First-principles data

cubic CaSO$_4$ [No. 216], uniaxially strained by -2% along [111] by DFT (PBE) → unit-cell parameter a 8.514 angstrom, mass density 1.466 g cm⁻³, ⟨d$_{NN}$⟩ 1.601 angstrom, d$_{min}$(O–first shell) 1.482 angstrom, distance from O to its farthest first-shell neighbor 1.483 angstrom, average lateral strain 0.788 % [observed: unstrained CaSO4 (anhydrite, Cmcm): density 3 g/cm³]
rhombohedral CuSbTe$_2$ [No. 160] by DFT (PBE) → unit-cell parameter a 4.419 angstrom, unit cell dimension c 23.12 angstrom, mass density 5.612 g cm⁻³, ⟨d$_{NN}$⟩ 2.709 angstrom, d$_{min}$(Cu–first shell) 2.575 angstrom, distance from Cu to its farthest first-shell neighbor 2.674 angstrom